r2SCAN run on LaZrBiO6 (space group P312, #149) finished: softest optical mode frequency at q = 0 (negative if unstable) = 79.57 cm-1, ε∞ (isotropic average) = 4.440, long-wavelength index of refraction (isotropic average) = 2.107, birefringence (ne − no) = -0.239
PBEsol run on SrPtO3 (space group Cmcm, #63) finished: softest optical mode frequency at q = 0 (negative if unstable) = 103.4 cm-1
MACE-MPA-0 (machine-learned potential) run on YNi2Al (space group P63/mmc) finished: softest optical mode frequency at q = 0 (negative if unstable) = 83.40 cm-1
HSE06 run on chalcopyrite zinc tin nitride, -1% equibiaxial strain in (001) finished: softest optical mode frequency at q = 0 (negative if unstable) = 145.1 cm-1
r2SCAN+rVV10 run on NbMo3Se2Te6 (space group P3m1, #156) finished: softest optical mode frequency at q = 0 (negative if unstable) = 15.09 cm-1
LDA+SOC run on HfTe (space group I4_1md, #109) finished: softest optical mode frequency at q = 0 (negative if unstable) = 97.27 cm-1
PBEsol run on CoPt2Pd2 (space group I4mm) finished: softest optical mode frequency at q = 0 (negative if unstable) = 71.22 cm-1
r2SCAN run on Mg2YPt2 (space group I4/mmm, #139) finished: softest optical mode frequency at q = 0 (negative if unstable) = 82.45 cm-1
PET-OMAD-S (machine-learned potential) run on CaMg2Cu4 (space group I4/mmm, #139) finished: softest optical mode frequency at q = 0 (negative if unstable) = -39.88 cm-1
r2SCAN run on Sc2PbSnO6 (space group R3, #146) finished: softest optical mode frequency at q = 0 (negative if unstable) = 83.07 cm-1
PBEsol run on NbMoCuAl3 (space group R3m, #160) finished: softest optical mode frequency at q = 0 (negative if unstable) = 127.8 cm-1
PBEsol run on ordered Ba0.5Sr0.5Al2S2Se2 (space group C222, #21), under an applied pressure of 2 GPa finished: softest optical mode frequency at q = 0 (negative if unstable) = 33.95 cm-1, ε∞ (isotropic average) = 5.359, long-wavelength index of refraction (isotropic average) = 2.315